According to DFT (LDA), PbBeSSe (space group P3m1, no. 156) (remark: doubtful: it includes the strain energy of another functional's geometry) has an energy of formation of -0.5 eV/atom.